DFT results

We ran rev-vdW-DF2 on O₂ adsorbed on the Pt (111) facet and found that its d(O_ads–Pt_surf), shortest is 2.01 angstrom and its O-O bond length of the adsorbed species is 1.40 angstrom.